Simulation summary

formula; functional; remark; reaction energy E_rxn, non-interacting separate adsorbates [eV]
SiH2OH* → SiHOH* + H* on the Si-terminated (10-11) surface of hexagonal MoSi2; r2SCAN+rVV10//rev-vdW-DF2; "not checked against measurements; the surface itself rearranges"; -0.42